Simulation summary

r²SCAN+SOC run on (0 0 1) LuPtAl surface in No. 62, t_film = 11.5 Å (remark: doubtful: it includes the strain energy of another functional's geometry) finished: surface energy = 1.73 J/m2
HSE run on (1 0 0) Zr5In surface in No. 65, t_film = 6.6 Å finished: density of states within about 0.2 eV of the Fermi level = 0.926 states/eV per atom
HSE run on 1T-platinum ditelluride, Ni_Pt, 1 out of 9 finished: density of states within about 0.4 eV of the Fermi level = 0.303 states/eV per atom
GGA-PBEsol run on Cu2GeS3 in Cmc21, Si substituting for Ge, 1 in 6 finished: substitution energy = -0.78 eV
r²SCAN run on (0001) MgGa2 surface in No. 194, t_film = 10.2 Å finished: work function = 4.57 eV
r²SCAN run on ordered Cs0.5RbKLi0.5Bi in No. 166 finished: energy of formation = -0.53 eV/atom
r²SCAN+SOC run on (10-10) IrAl6Si2 surface in No. 189, t_film = 17.3 Å finished: work function = 3.79 eV
r²SCAN run on SrPd6In6 in No. 12, Pd_i⁰, 26-atom host supercell finished: largest shift of a host atom = 0.725 Å
DD-PBE0 run on Br1 F2 K1 Pb1 in C2/c, rubidium replacing potassium, substitution level 1/6 finished: theoretical widest gap near the Fermi level = 6.383 eV, theoretical gap between filled and empty levels = 6.383 eV
GGA-PBEsol run on K2AgAuZrTe4 in No. 21 finished: mean electron mass = 0.51 m_e
r²SCAN run on ordered La3In0.75Al0.25 in No. 123, Sr_La (site 3 of 5), 1 out of 24 finished: lattice constant a = 5.057 Å, lattice constant c = 20.30 Å, mean distance from the doped site to its 12 nearest neighbours = 3.653 Å, change in volume per atom = 0.669 %
HSE run on pentamagnesium digallide (Mg5Ga2) in No. 15, Zn_Ga, 1 out of 8 finished: density of states within about 0.4 eV of the Fermi level = 0.296 states/eV per atom
vdW-DF-cx run on ScTaC2 in Pmmn, neutral Ta vacancy, 32-atom cell finished: density of states within about 0.4 eV of the Fermi level = 0.309 states/eV per atom
r²SCAN run on Ca2Pd9Sb4 in No. 164, Y_Ca, Y doping level: 16.7% finished: density of states within about 0.4 eV of the Fermi level = 0.453 states/eV per atom
vdW-DF run on (0 0 1) CoGa2 surface in No. 63, t_film = 12.1 Å (remark: doubtful: it includes the strain energy of another functional's geometry) finished: surface energy = 1.25 J/m2
r²SCAN run on GdSnO in P4/nmm, neutral Gd vacancy, 24-atom cell, from the pure elements (remark: doubtful: it includes the strain energy of another functional's geometry) finished: defect formation energy = 6.60 eV
GGA-PBEsol run on LaAu2ZnAl2 in No. 12, Cd_Au, 1 out of 8 finished: substitution energy = 1.26 eV
r²SCAN run on half-Heusler ZrRhSb, Pb_Sb, Pb doping level: 25% (remark: doubtful) finished: net spin moment of the cell = 0.430 μB, largest spin moment on one atom = 0.070 μB
r²SCAN run on ordered Mg0.1Cd0.1Zn0.8Te in No. 1 finished: lattice constant a = 4.377 Å, lattice constant b = 7.563 Å, lattice constant c = 18.13 Å
HSE run on (0 0 1) Y2FeC2 surface in No. 12, t_film = 11.3 Å (remark: doubtful) finished: work function = 2.29 eV
r²SCAN run on (1 0 0) Zr3W3N4 surface in No. 5, t_film = 11.8 Å finished: density of states within about 0.2 eV of the Fermi level = 0.439 states/eV per atom
GGA-PBEsol run on CuIn5Se8 in No. 5, v_In⁰ (site 2 of 4), 28-atom simulation cell, with respect to the elemental phases (remark: doubtful) finished: defect formation energy = 3.19 eV
SevenNet-l3i5 (machine-learned potential) run on Sc6As2S in No. 12 finished: shear modulus (Hill average) = 28.64 GPa, Young's modulus (Hill average) = 76.26 GPa, Poisson's ratio (Hill average) = 0.331, longitudinal speed of sound in a polycrystal = 5.287 km/s, transverse speed of sound in a polycrystal = 2.657 km/s, elastic Debye temperature = 323.9 K
WC run on Cs3RhF6 in No. 148, v_F⁰, 30-atom simulation cell, with respect to the elemental phases (remark: doubtful: it includes the strain energy of another functional's geometry) finished: defect formation energy = 4.47 eV
MS-B86bl run on (0 1 0) TaNb2Mo3 surface in No. 38, t_film = 9.6 Å finished: work function = 3.62 eV
DD-RSH-CAM run on Ba5Nb4O15 in P-3m1, Na substituting for Ba (site 3 of 3), 1 in 5 finished: theoretical widest gap near the Fermi level = 3.235 eV, theoretical gap between filled and empty levels = 1.388 eV, net spin moment of the cell = 1 μB, largest spin moment on one atom = 0.675 μB; vs expt.: undoped Ba5Nb4O15 (P-3m1): band gap = 3.8 eV
DFT-LDA run on lanthanum diselenide (LaSe2) in No. 28, As_Se (site 4 of 4), 1 out of 16 finished: theoretical gap between filled and empty levels = 0.000 eV
r²SCAN run on Mg2ZrFeRh4 in P4/mmm, Cd substituting for Mg (site 2 of 2), 1 in 8 finished: density of states within about 0.4 eV of the Fermi level = 0.271 states/eV per atom, spin polarisation near the Fermi level = 2.44 %, net spin moment of the cell = 17.16 μB, largest spin moment on one atom = 3.500 μB
MS-PBEl run on (0 0 1) Ti3In surface in No. 59, t_film = 10.5 Å (remark: doubtful: it includes the strain energy of another functional's geometry) finished: surface energy = 1.64 J/m2
r²SCAN run on Zr3VTe8 in No. 166 (remark: doubtful: the cells may be in different spin or electronic states, so their differences needn't come from the stated change) finished: spin polarisation near the Fermi level = 45.83 %, largest spin moment on one atom = 1.907 μB
r²SCAN+D3(BJ)-ATM+SOC run on (1 0 1) Nb2Pt surface in No. 140, t_film = 6.0 Å finished: work function = 4.34 eV
HSE run on Cd4AsSe2I in No. 121, v_I⁰, 32-atom host supercell finished: theoretical widest gap near the Fermi level = 0.897 eV, theoretical gap between filled and empty levels = 0.000 eV